[r2SCAN meta-GGA] Mg4RhCu3 intermetallic (P4/mmm, No. 123): D_calc = 5.395 g/cm3, average nearest-neighbor distance ⟨d_NN⟩ = 2.688 Å, a-axis lattice constant = 4.370 Å, cell length c = 6.299 Å, mean bond length between the Rh site and its 8 nearest neighbours = 2.684 Å
[PBEsol+D3(BJ)] InGa5As6 (indium gallium arsenide) (P3m1, No. 156) (remark: doubtful: it includes the strain energy of another functional's geometry): E_f = -0.25 eV/atom
[HSE06 hybrid DFT] ordered Cd0.6Mg0.4Se (R3m, No. 160), strained +3.6% in shear between [1-100] and [11-20]: average nearest-neighbor distance ⟨d_NN⟩ = 2.611 Å, shortest Mg–neighbor distance in the first coordination shell = 2.576 Å, distance from Mg to its farthest first-shell neighbor = 2.617 Å
[HSE06 hybrid DFT] CdIn2N4Si (I-42m, No. 121), under an applied pressure of 5 GPa: theoretical lowest direct bandgap = 2.153 eV
[PET-MAD-S 1.6 (machine-learned potential)] Pb2Sn2HgSe5 (lead tin mercury selenide) (Cm, No. 8), using the Pb2Sn2HgS5 cell parameters: lowest zone-centre optic mode frequency (negative when imaginary) = 27.58 cm-1
[r2SCAN meta-GGA] WRu3Al2 intermetallic (P4/mmm, No. 123), under biaxial strain of -1% in the (100) plane: theoretical E_gap = 0.00 eV
[DFT (PBEsol)] Ta5Si (tantalum silicide) (R-3m, No. 166) (remark: doubtful: the cells may differ in a second way, such as a distortion that only some of them made, so their differences needn't come from the stated change): lowest zone-centre optic mode frequency (negative when imaginary) = -35.84 cm-1
[r2SCAN+SOC] La5YIn2N2 (lanthanum yttrium indium nitride) (I4/mmm, No. 139): E_f = -1.06 eV/atom